crystal; symmetry; case; functional; remark; result
LaNb2O6; C2/m; -; HSE06 hybrid DFT; -; calculated band gap 0.0 eV
La2AgAu3Sn4; P-4m2; neutral La vacancy, 30-atom cell, from the pure elements; r²SCAN+SOC; doubtful: it includes the strain energy of another functional's geometry; formation energy 3.8 eV
tetragonal SrAgSi; I-4m2, no. 119; neutral Sr vacancy (next to 8 Ag and 4 Si), pure-element reservoirs, 30-atom supercell; DFT (PBEsol); -; formation energy 3.2 eV
tetragonal La4AgZn3; P4/mmm, no. 123; Zr replacing La (next to 4 Ag, 6 La and 4 Zn), 1/16 substitution; r²SCAN+SOC; -; density of states within about 0.4 eV of the Fermi level 0.902 states/eV per atom
orthorhombic Ta2NbAsP2; Amm2, no. 38; -; HSE06 hybrid DFT; -; density of states within about 0.2 eV of the Fermi level 0.127 states/eV per atom
triclinic HfZrTiPdNi3As4; P1, no. 1; -; r2SCAN meta-GGA; -; "lattice constant a 3.779 Å; lattice constant b 6.396 Å; lattice constant c 7.295 Å"
orthorhombic BaRh2In5; Immm, no. 71; (010) surface plane, 19.5 Å thick; HSE06 hybrid DFT; -; calculated band gap 0.0 eV
monoclinic HfZrS2Se2; P2_1/m, no. 11; -; HSE06+D3; -; mean spacing of the layers 6.229 Å
rhombohedral ordered Ag3In0.5Al0.5; R-3, no. 148; neutral antisite In on the Al sublattice, 32-atom host supercell; r2SCAN meta-GGA; -; "mean outward shift of the defect site's first shell of neighbours 0.134 Å; largest shift of a host atom 0.171 Å"
tetragonal Ca4Ir; I4_1/amd, no. 141; (001) surface plane, 6.1 Å thick; r²SCAN+SOC; doubtful: it includes the strain energy of another functional's geometry; surface energy 0.5 J/m2
triclinic ordered Ga0.7Al0.3; P-1, no. 2; neutral Ga vacancy (site 2 of 4), 30-atom supercell, Ga-rich conditions; HSE06 hybrid DFT; doubtful: it includes the strain energy of another functional's geometry; formation energy 0.0 eV
rhombohedral La7Pt28Al20Sn; R-3, no. 148; -; optB88-vdW; -; density of states within about 0.4 eV of the Fermi level 0.303 states/eV per atom